Computed values

Crystal; Space group; Case; Functional; Remark; Result
(101)-oriented alpha-cristobalite SiO2 with 4.9 Q3 Si-OH surface sites per nm²; -; "band of the Hf-O stretch of OH bonded to Hf (mixed with the bend of OH bonded to Hf; the 2nd highest in wavenumber of 3 such; one mode per cell) at the reacting site before the step Hf-O-H* + ZnEt2 → Hf-O-ZnEt* + C2H6 (earlier: HfCl4 binds at O-H and loses Cl as HCl, then H2O replaces the grafted group's Cl with OH, releasing HCl (three times)), 1.6 nm² cell"; rev-vdW-DF2; "such values missed their lab check in r2SCAN+rVV10; less sure, as it couples to atoms that were held"; harmonic frequency 609 cm^-1
bare iridium (111) substrate; -; band of the antisymmetric C-H stretch of CH3 bonded to C (4 modes per cell) at the reacting site after the step ZnEt2 → ZnEt* + Et*, 1.0 nm² cell; rev-vdW-DF2; "such values missed their lab check in r2SCAN+rVV10; the product may have lower forms"; intensity-weighted mean harmonic frequency 2951 cm^-1
hydroxyl-terminated monoclinic HfO2(-111) with 2.3 terminal and 2.3 bridged OH per nm²; -; "band of the Hf-N stretch of NH bonded to C and Hf (mixed with the skeletal bend at C bonded to two C and N; skeletal bend at Hf bonded to N and six O; the lower in wavenumber of 2 such; one mode per cell) at the reacting site after the step OH* + aniline → NHPh* + H2O, 1.3 nm² cell"; rev-vdW-DF2; "such values missed their lab check in r2SCAN+rVV10; the product may have lower forms; less sure, as it couples to atoms that were held"; harmonic frequency 352 cm^-1
Ge(100)-(2×1), with one H on each dimer atom; -; band of the Ge-Si stretch of Si bonded to three C and Ge (one mode per cell) at the reacting site after the step Ge-H* + SiMe3(NMe2) → Ge-SiMe3* + HNMe2, 1.3 nm² cell; GGA-PBEsol; the product may have lower forms; harmonic frequency 328 cm^-1
OH-terminated amorphous InGaZnO4 (6.9 OH nm⁻²); -; band of the O-H stretch of weakly hydrogen-bonded OH bonded to Ga and W (one mode per cell) at the reacting site after the step O-WF5* + H2O → O-WF4(OH)* + HF (earlier: WF6 binds at O-H and loses F as HF), 1.2 nm² cell; GGA-PBEsol; "such values missed their lab check in r2SCAN+rVV10; one small patch, and a learned potential made the glass; the product may have lower forms"; harmonic frequency 3530 cm^-1
GaAs; -; Sn(Ga)–Be(Ga) center, charge 0, Cs symmetry, local vibrational mode: the 3rd highest of 3; r2SCAN meta-GGA; -; "harmonic vibrational frequency 458 cm^-1; vibrational wavenumber in the harmonic approximation using a cell with 64 sites and a single k point 448 cm^-1"
alpha-quartz GeO2; P3121; Si on Ge's site next to Si on Ge's site, charge 0, C1 symmetry, local vibrational mode: the 9th highest of 16, in a phonon gap; r2SCAN meta-GGA; its lab check passed, but had no case like this; "harmonic vibrational frequency 665 cm^-1; ω_harm (both defect Si atoms as ³⁰Si instead of ²⁸Si) 656 cm^-1; harmonic frequency ω with an O atom 1.63 Å away from the defect's Si labeled as ¹⁸O instead of ¹⁶O 657 cm^-1"
monoclinic ZrO2; P21/c; Si(Zr)–La(Zr) center, charge -1, C1 symmetry, local vibrational mode: the 3rd highest of 3; PBEsol at r²SCAN's lattice; "its lab check passed, but had no case like this; may lie within the host's longitudinal optical band"; harmonic vibrational frequency 800 cm^-1
cubic diamond (C); -; C(i), charge -2, Cs symmetry, local vibrational mode: the highest of 3 found about its light atoms, mainly a stretch of C-C; PBEsol at r²SCAN's lattice; the structure may be metastable in r2SCAN; harmonic vibrational frequency 1855 cm^-1
hydroxylated (0001) surface of α-Al2O3 at a bridging OH coverage of 15.3 nm⁻²; -; band of the symmetric Si-C stretch of CH3 bonded to Si (one mode per cell) at the reacting site before the step O-SiMe3* + TiCl4 → O-TiCl3* + SiMe3Cl (earlier: SiMe3(NMe2) binds at O-H and loses NMe2 as HNMe2), 1.4 nm² cell; rev-vdW-DF2; such values missed their lab check in r2SCAN+rVV10; harmonic frequency 618 cm^-1
4H-SiC(0001), with one H on each top Si atom; -; "band of the antisymmetric Hf-N stretch of N bonded to two C and Hf (mixed with the rock of CH3 bonded to N; symmetric N-C stretch of CH3 bonded to N; 2 modes per cell) at the reacting site after the step Si-H* + Hf(NMe2)4 → Si-Hf(NMe2)3* + HNMe2, 1.0 nm² cell"; rev-vdW-DF2; the product may have lower forms; intensity-weighted mean harmonic frequency 533 cm^-1
2H-WS2; -; Ta(W)–N(S) center, 2H polytype, at the measured lattice, charge -1, Cs symmetry, local vibrational mode: the highest of 4; RPBE; -; harmonic vibrational frequency 598 cm^-1